First-principles data

Calculations on hexagonal LaSH (P-6m2, No. 187) with HSE06 yield a volume of 18.1 Å³ per atom.